{"compound": "beta-iron tetraphosphide", "space_group": "C2/c", "system": "under biaxial strain of -3% in the (001) plane", "method": "PET-OMat-S (machine-learned potential)", "energy difference ΔE with respect to the unstrained lattice [meV per atom]": 30.60, "average in-plane stress (tensile positive) [GPa]": -12.11}
{"compound": "WMo", "space_group": "R3", "system": "under biaxial strain of -3.6% in the (10-10) plane", "method": "EAM (force field)", "energy difference ΔE with respect to the unstrained lattice [meV per atom]": 60.46, "average in-plane stress (tensile positive) [GPa]": -16.36}
{"compound": "wurtzite indium(III) antimonide", "space_group": "P6₃mc", "system": "[0001]–[11-20] shear strain: +0.75%", "method": "PBE+D3(BJ)", "energy difference ΔE with respect to the unstrained lattice [meV per atom]": 0.093, "shearing stress (τ) [GPa]": 0.112}
{"compound": "wurtzite-derived magnesium germanium nitride", "system": "uniaxially strained by +3% along [010], zero transverse strain", "method": "PET-OMat-S (machine-learned potential)", "energy difference ΔE with respect to the unstrained lattice [meV per atom]": 8.152, "uniaxial stress (+ tensile, − compressive) [GPa]": 6.983}
{"compound": "Ge₅Si₃", "space_group": "P3m1", "system": "uniaxially strained by +3.6% along [1-100], zero transverse strain", "method": "PET-MAD-S 1.6 (machine-learned potential)", "energy difference ΔE with respect to the unstrained lattice [meV per atom]": 11.49, "uniaxial stress (+ tensile, − compressive) [GPa]": 4.612}
{"compound": "TiMo₃N₄", "space_group": "P-3m1", "system": "under biaxial strain of -2% in the (0001) plane", "method": "SevenNet-l3i5 (machine-learned potential)", "energy difference ΔE with respect to the unstrained lattice [meV per atom]": 11.15, "average in-plane stress (tensile positive) [GPa]": -8.964}
{"compound": "Nb2MoWS8", "system": "sheet, -0.5% biaxial strain in its plane", "method": "PET-OMat-S (machine-learned potential)", "energy difference ΔE with respect to the unstrained lattice [meV per atom]": 0.716, "mean in-plane 2D stress (positive = tensile) [N/m]": -0.748}
{"compound": "Zn₄GeSiO₈", "space_group": "I-4", "system": "+4.5% axial strain in the [100] direction", "method": "DFT-PBEsol", "energy difference ΔE with respect to the unstrained lattice [meV per atom]": 4.999, "uniaxial stress (+ tensile, − compressive) [GPa]": 3.302}